1. Mo, +1.6% biaxial strain in (111), no Poisson relaxation: EAM (force field) energy relative to the unstrained cell 14.34 meV/atom, mean in-plane stress, positive in tension 8.826 GPa
2. ZnO in P63mc, +1% biaxial strain in the (11-20) plane, other dimensions held: r²SCAN+D4 energy relative to the unstrained cell 2.418 meV/atom, mean in-plane stress, positive in tension 3.241 GPa
3. AlCu in P6/mmm, no. 191, [1-100] axis strained by +2.4%, remaining dimensions unchanged: SevenNet-0 (machine-learned potential) energy relative to the unstrained cell 4.210 meV/atom, uniaxial stress, positive in tension 3.526 GPa
4. CsRbTe2 in Pmc2_1, no. 26, under biaxial strain of -2% in the (001) plane: PET-OMat-S+D3(BJ) (machine-learned potential) energy relative to the unstrained cell 3.056 meV/atom, mean in-plane stress, positive in tension -0.622 GPa
5. Ga2Al2BAs5 in R3m, no. 160, under biaxial strain of +1% in the (10-10) plane: GGA-PBEsol energy relative to the unstrained cell 2.061 meV/atom, mean in-plane stress, positive in tension 1.557 GPa
6. In5AlP4As2 in P3m1, no. 156, under biaxial strain of +2.4% in the (0001) plane: PET-MAD-S 1.6 (machine-learned potential) energy relative to the unstrained cell 12.30 meV/atom, mean in-plane stress, positive in tension 3.092 GPa
7. In3GaAlN5 in R3m, no. 160, under biaxial strain of +3% in the (10-10) plane: r²SCAN energy relative to the unstrained cell 21.85 meV/atom, mean in-plane stress, positive in tension 8.320 GPa
8. CdI2-type HfSe2, strained +1.2% in shear between [1-100] and [11-20]: LDA energy relative to the unstrained cell 0.530 meV/atom, shear stress 0.596 GPa
9. Ca6Se3O2 in C2/m, no. 12, under biaxial strain of +0.5% in the (001) plane: r²SCAN energy relative to the unstrained cell 0.415 meV/atom, mean in-plane stress, positive in tension 0.587 GPa
10. Rb2ZrCl2I4 in C2/m, no. 12, under biaxial strain of +1.5% in the (001) plane: r²SCAN energy relative to the unstrained cell 1.484 meV/atom, mean in-plane stress, positive in tension 0.390 GPa
11. LiIn2SbTe2 in I-4m2, no. 119, under biaxial strain of +1.5% in the (110) plane: PET-OMAD-S (machine-learned potential) energy relative to the unstrained cell 1.734 meV/atom, mean in-plane stress, positive in tension 0.569 GPa
12. calcite CaCO3, under biaxial strain of +0.75% in the (10-10) plane: PET-MAD-S 1.6 (machine-learned potential) energy relative to the unstrained cell 0.568 meV/atom, mean in-plane stress, positive in tension 0.955 GPa
13. Ta3ZrW2 in P4/mmm, +3% uniaxial strain along [001]: PET-OMAD-S (machine-learned potential) energy relative to the unstrained cell 7.907 meV/atom, uniaxial stress, positive in tension 4.813 GPa
14. hcp Al in P63/mmc, +1.6% uniaxial strain along [0001]: HISS (remark: doubtful) energy relative to the unstrained cell 2.106 meV/atom
15. MgCO3 in P321, -1% uniaxial strain along [0001]: PET-MAD-S 1.6 (machine-learned potential) energy relative to the unstrained cell 0.446 meV/atom, uniaxial stress, positive in tension -1.522 GPa
16. rock-salt GaTe in Fm-3m, no. 225, under biaxial strain of +1.5% in the (001) plane: PET-MAD-S 1.6 (machine-learned potential) energy relative to the unstrained cell 3.464 meV/atom, mean in-plane stress, positive in tension 1.436 GPa
17. InAlPAs in Pmm2, -2.4% biaxial strain in the (010) plane: BEEF-vdW energy relative to the unstrained cell 11.82 meV/atom, mean in-plane stress, positive in tension -3.192 GPa
18. ZnS in R3m, no. 160, +4.5% biaxial strain in (0001), no Poisson relaxation: PET-OMAD-S (machine-learned potential) energy relative to the unstrained cell 39.86 meV/atom, mean in-plane stress, positive in tension 6.702 GPa
19. InGaAl2N4 in P-42m, no. 111, under biaxial strain of -1% in the (001) plane: PET-OMat-S (machine-learned potential) energy relative to the unstrained cell 1.890 meV/atom, mean in-plane stress, positive in tension -2.533 GPa
20. Sc3In3Ga2N8 in P2/m, no. 10, +2.4% biaxial strain in (010), no Poisson relaxation: r²SCAN+D3(BJ)+SOC energy relative to the unstrained cell 19.04 meV/atom, mean in-plane stress, positive in tension 10.63 GPa
21. ZrGeO4 in I41/a, +4.5% biaxial strain in the (001) plane, other dimensions held: rigid-ion Morse (force field) energy relative to the unstrained cell 79.58 meV/atom, mean in-plane stress, positive in tension 23.68 GPa
22. Pd3Cu5 in Cmmm, no. 65, +0.8% strain applied along the [001] axis: MEAM (force field) energy relative to the unstrained cell 0.175 meV/atom, uniaxial stress, positive in tension 0.576 GPa
23. Sn2PtS3Se3 in Cm, no. 8, +2% biaxial strain in (001), no Poisson relaxation: LDA (remark: doubtful: it relaxed to a cell whose proportions differ from the given one's by over 8%) energy relative to the unstrained cell 9.906 meV/atom, mean in-plane stress, positive in tension 3.560 GPa
24. In3Se2S2 in C2/m, no. 12, under biaxial strain of -4.5% in the (001) plane: PET-OMat-S (machine-learned potential) energy relative to the unstrained cell 29.07 meV/atom, mean in-plane stress, positive in tension -4.454 GPa